Simulation summary

Rb2CaCdCl6 (space group P4/mmm) was studied in PBEsol+D3, where its computed electronic band gap equals 3.85 eV.